r2SCAN+U+rVV10 gives Rb2MnCl6 in Fm-3m a mean Bader charge (Rb) of 0.87 e, a mean Bader charge (Mn) of 1.66 e and a mean Bader charge (Cl) of -0.57 e.